Calculated properties

[DD-RSH-CAM] HfSiO4 [I41/amd], interstitial Ni (remark: a lower state may be missing; this method missed its lab check on levels): zero-phonon energy for hole capture at a centre of charge +1 = 5.62 eV, structural relaxation energy after a defect of charge +1 captures a hole = 1.59 eV, mean phonon energy ħω for hole capture at q = +1 = 67 meV, lower limit of the Huang-Rhys parameter for hole capture at q = +1 = 23.9, classical barrier ΔE_b for non-radiative hole capture in the +1 charge state = 2.55 eV, free-to-bound emission peak (radiative hole capture, initial q = +1) = 4.03 eV